monoclinic ZrO<sub>2</sub>, complex formed by Al incorporated on the Zr sublattice and a missing O atom, charge +2, spin 1/2, on the O site with 3 Zr at a mean 2.09 Å, about C1 symmetry, nucleus: Zr with 7 O at 2.04 to 2.30 Å, 4.35 Å from the atom with the most spin | HSE06 (remark: the isotropic part is numerically unsure by about 3 MHz; the isotropic part lacks core polarization) | smallest-magnitude principal value of the ⁹¹Zr hyperfine tensor: -3.75 MHz | A(⁹¹Zr) principal value (middle in magnitude): -3.89 MHz | largest-magnitude principal value of the ⁹¹Zr hyperfine tensor: -8.81 MHz
CH3CH2CH2 adsorbed on Al-terminated NiAl(100) | rev-vdW-DF2 | shortest C-Al distance (adsorbate C, surface Al): 2.01 Å | length of the C–C bond in the adsorbed state: 1.53 Å
amorphous phase of In-Ga-Zn-O with 5:1:6 cation stoichiometry, In atom (bonded to 6 O; 3.15 Å from the defect) at interstitial H (charge -1; as H on metal; nearest metals Zn at 1.6 Å, In at 2.6 Å, Zn at 2.7 Å, Ga at 3.1 Å and Zn at 3.1 Å) | r²SCAN (remark: such values missed their lab check, which had only other elements; a learned potential made the glass; usually not the lowest form at this charge; includes a lasting rearrangement of the glass) | ¹¹⁵In C_Q: -173 MHz | quadrupole asymmetry parameter η: 0.66
adsorbate-free Ru(0001), band of the skeletal bend at CH bonded to two C and Ru (mixed with the bend of CH bonded to two C and Ru; skeletal bend at Ru bonded to two C and 9 Ru; the higher in wavenumber of 2 such; one mode per cell) at the reacting site before the step C5H5* + H* → CpH (earlier: CpH dissociates at a bond to H), 1.0 nm² surface cell | PBEsol (remark: such values missed their lab check in r2SCAN+rVV10) | harmonic frequency: 743 cm^-1
hydroxylated α-Al<sub>2</sub>O<sub>3</sub>(0001) with a bridging OH density of 15.3 nm⁻², band of the C-C stretch of CH bonded to two C (mixed with the bend of CH bonded to two C; the highest in wavenumber of 3 such; 2 modes per cell) at the reacting site after the step O-H* + SiPh(OMe)3 → O-SiPh(OMe)2* + MeOH, 1.4 nm² surface cell | r2SCAN+rVV10 (remark: the product may have lower forms) | mean length of the bonds involved in the stretch: 1.394 Å | Cartesian spring constant between the bonded atoms along the internuclear axis: 31.8 eV/Å² | fraction of the band's vibrational character from the assigned motion: 70 %
In solute at the Σ13 (510)/[001] symmetrical tilt grain boundary of bcc Mo, Mo substitutional site, 1.6 Å off the boundary plane, 1 solute/0.76 nm² | r²SCAN (remark: this method missed its lab check) | solute segregation energy, referenced to a substitutional site in bulk Mo (negative values favour segregation): -0.33 eV
reaction Sc(cyclo[CCHCHCHCH])Cp2* → ScCp2* + cyclo[CCHCHCHCH]* on Al/Sc-terminated Al3Sc(111) | harmonic transition-state theory on rev-vdW-DF2 (remark: this method missed its lab check on barriers; the surface itself rearranges; an adsorbate's ring lies on the surface, and has nearly left its metal) | log10 k<sub>f</sub>(200 °C) in s⁻¹: 4.3 | log10 k<sub>f</sub>(300 °C) in s⁻¹: 5.7 | log10 k<sub>f</sub>(400 °C) in s⁻¹: 6.7
amorphous phase of In-Ga-Zn-O with 2:1:3 cation stoichiometry, O atom (bonded to 1 In and 3 Zn at 1.90 to 2.19 Å), melt-quench model no. 7, without defects | r2SCAN with semicore states (remark: such values missed their lab check; a learned potential made the glass) | ¹⁷O NMR quadrupolar coupling parameter C_Q: -2.47 MHz
α-cristobalite SiO<sub>2</sub>(101) surface with 4.9 single silanol groups per nm², C atom (in C9H27N3Sn; bonded to 3 H and N; one of 6 alike) of reacted Sn(iPr)(NMe2)3 (turned into C9H27N3Sn (with H2 from the slab, on O)), adsorbed at an areal density of 0.61/nm² | PBEsol ΔSCF on r2SCAN+rVV10 geometries (remark: not checked against measurements; other products may be lower) | core-level C 1s binding-energy shift (relative to C bonded to 3 H and N in gaseous Sn(iPr)(NMe2)3): 0.92 eV
the reaction Si2H6* → SiH3SiH2* + H* on Rh(111) precovered with 2.5 Me-amd per nm², 1.57 nm² cell, Me-amd: N,N'-dimethylacetamidinate | harmonic transition-state theory on RPBE//rev-vdW-DF2 (remark: an adsorbate has partly split; the saddle has no imaginary mode on a rigid slab; the saddle is mainly another motion than the bond's breaking; further bonds break past the saddle) | log10 of the backward rate constant in site⁻¹ s⁻¹ at 300 °C and unit coverages: -15.7
reaction RhCl(CO)2* + Al* → Rh(CO)2* + AlCl* on Al/Rh-terminated RhAl(110) precovered with 15.8 Al per nm², supercell area of 1.01 nm² | r2SCAN+rVV10//rev-vdW-DF2 (remark: the same calculation in rev-vdW-DF2 missed its lab check on clean surfaces' barriers; the surface itself rearranges; a bond is so stretched that an adsorbate may be little more than its pieces; an adsorbed state may be short-lived; it may split as it lands; no saddle, as the path falls straight to the products; the top lies below the separated reactants or products) | E<sub>a</sub> along the proposed path (from separately adsorbed reactants): -0.54 eV
amorphous Ga-Zn oxide (Ga:Zn = 1:2), O atom (bonded to 1 Ga and 2 Zn at 1.81 to 1.92 Å), defect-free, quenched sample 6 | r2SCAN with semicore states (remark: such values missed their lab check; a learned potential made the glass) | ¹⁷O NMR quadrupolar coupling parameter C_Q: 5.63 MHz
amorphous oxide of In and Zn in the atomic ratio 1:1, In atom (bonded to 6 O at 2.13 to 2.29 Å), melt-quench model no. 5, without defects | r2SCAN with semicore states (remark: such values missed their lab check, which had only other elements; a learned potential made the glass; the sign means little, as η is near 1) | ¹¹⁵In C_Q: -192 MHz
TaN (P-6m2), Y migration by the vacancy mechanism, on Ta's site, paired with a vacancy of Ta | RPBE on r2SCAN geometries (remark: the same calculation in r2SCAN missed its lab check) | extrinsic diffusion activation energy (fixed vacancy concentration): 2.85 eV
hydroxylated wurtzite ZnO(0001) surface with 5.6 OH per nm² in bridge sites, surface O atom (bonded to H and Zn, and to In of the adsorbate; 0.5 Å above the adsorbate-free surface's top heavy atom) beside the adsorbed product of the step O-H* + In(acac)3 → O-In(acac)2* + Hacac, adsorbed at an areal density of 0.92/nm² | r2SCAN ΔSCF on r2SCAN+rVV10 geometries (remark: its lab check passed, but had no case like this; the slab has an unscreened polarization field; the slab's own field lowers the top's lines by roughly 0.2 eV against the substrate's; the product may have lower forms) | O 1s core ionization energy (relative to the vacuum level of the surface with no adsorbate, calibrated using one experimental peak): 534.72 eV | O 1s BE shift from the substrate signal: 1.44 eV | initial-state contribution to the substrate-referenced oxygen 1s binding-energy shift: 0.36 eV
free-standing La<sub>2</sub>O<sub>3</sub> (01-11) thin film of 6 cation layers (hexagonal, P-3m1), indexing cell 3.9 × 3.9 × 6.1 Å, surface cell 2×1, HF coverage per face: 3 per 55 Å² | one-shot HSE06 on r2SCAN+rVV10 orbitals and geometries (remark: not checked against measurements; sensitive to the arrangement of H; the k-mesh can miss a band edge) | EA (bulk band edge, mean of both faces): 0.96 eV
individual W atom on the (100) surface of Nb | r2SCAN+rVV10 (remark: the program warned about an electronic state) | nearest-neighbor Nb distance at the saddle point of the minimum-barrier hop: 2.35 Å | adatom z coordinate at the saddle point of the easiest hop, with the clean surface's topmost atom at z = 0: 1.03 Å | Bader charge in the transition state (TS) of the easiest hop: -0.84 e | adatom local spin magnetic moment, magnitude, by Hirshfeld analysis at the saddle of the minimum-barrier hop: 0.14 μB
Ge-I, complex formed by a substitutional Sn dopant and H at an interstitial site, experimental lattice constants, 0 charge state, S = 1/2, approximate C_3v symmetry | DD-PBE0 on HSE06 geometries (remark: this charge is never the stable one; sensitive to the k-mesh) | total spin-up minus spin-down population of the Ge atoms: 0.63 electrons | total spin-up minus spin-down population of the H atoms: 0.14 electrons | total spin-up minus spin-down population of the Sn atoms: 0.24 electrons
hexagonal Co (P6<sub>3</sub>/mmc, No. 194), substrate-free layer, 0.79 nm thick, parallel to the (0001) plane, 4 atomic planes, ordered array of 9.6 O adatoms per nm² on the upper surface | PBEsol (remark: not checked against measurements) | E<sub>ads</sub> per O atom (vs. ½ O<sub>2</sub>, negative = exothermic, ZPE excluded): -2.50 eV
ZrSi2 (Cmcm), Pt migration by the interstitial mechanism, axes c < a < b | r²SCAN | q<sub>Bader</sub>(Pt) at the transition state: -2.05 e | μ(Pt) at the transition state: 0 μB | relaxation volume ΔV<sub>rel</sub> at the transition state: 19.9 Å3 | minimum Pt-Si distance at the transition state: 2.30 Å | minimum Pt-Zr distance at the transition state: 2.82 Å
W_i in a-SiCN:H ([H] = 21 at.%), averaged over cells with only the lowest-energy site of each counted | r2SCAN+rVV10 on r2SCAN geometries (remark: not checked against measurements; the glass is a bond-switching model; the guest binds to a flaw of the glass in some cells) | trap level E<sub>t</sub> − E<sub>v</sub> (2+/3+): 0.11 eV | trap level E<sub>t</sub> − E<sub>v</sub> (+/2+): 0.30 eV | trap level E<sub>t</sub> − E<sub>v</sub> (0/+): 0.80 eV
tetragonal-phase HfO<sub>2</sub> (P42/nmc) with substitutional nitrogen on 3.12% of the anion sublattice and 1.56% of oxygen sites left empty as compensating vacancies, coherent with the polar phase's (001) plane at -2% biaxial strain, in its own energetically preferred orientation, Hf<sub>32</sub>O<sub>61</sub>N<sub>2</sub> simulation cell | r2SCAN+rVV10 (remark: not checked against measurements; the tetragonal cell is distorted, and is tetragonal only on average) | tr(ε<sub>∞</sub>)/3: 4.83
V_O + S near the interface of a-HfO<sub>2</sub> on a-InGaZnO<sub>4</sub>, in the amorphous HfO<sub>2</sub>, 0.0 Å away from interface 1 | r²SCAN (remark: one site in one model; includes a wider rearrangement of the stack; a lower structure may be missing; not checked against measurements) | dissociation energy for release of a free S atom, defect charge q = +2 in both initial and final states: 2.52 eV | energy released on binding a free S atom, with the Fermi level at the conduction-band minimum of amorphous InGaZnO<sub>4</sub>: 2.52 eV
Mo at the Σ7(321)[-111] symmetric tilt GB in fcc Ir, substitutional at Ir site, 3.62 solute atoms/nm² | PBEsol + Landauer transport (remark: the same calculation in r2SCAN missed its lab check on pure metals' clean boundaries; the solute hardly binds there; the solute's site lies off the boundary plane; may not be converged) | Δγ<sub>GB</sub> (specific resistance change from the clean GB): 0.177 fΩ m² | area-specific resistance: 0.900 fΩ m² | average reflection probability R: 64.5 % | Landauer conductance per unit area: 0.7163 ×10¹⁵ S/m²